| Compound | System | Functional | e²qQ/h of ²⁷Al [MHz] | ∫(ρ↑ − ρ↓) dV over the atom's Voronoi cell [electrons] |
|---|---|---|---|---|
| Al1 N1 | pair made of an Y-on-Al substitution and the N self-interstitial, charge +2, spin 1/2, about C1 symmetry, nucleus: Al with 5 N at 1.86 to 2.14 Å and 2 Al at 2.61 to 2.62 Å, 1.88 Å from the atom with the most spin | r2SCAN on HSE06 geometries | 10.7 | 0.010 |
| sapphire (Al2O3) | pair made of a Ge-on-Al substitution and a Hf-on-Al substitution, charge -1, spin 1/2, about C3 symmetry, nucleus: Al with 6 O at 1.86 to 1.99 Å, 3.33 Å from the atom with the most spin | DD-PBE0 on HSE06 geometries | 2.54 | 0.010 |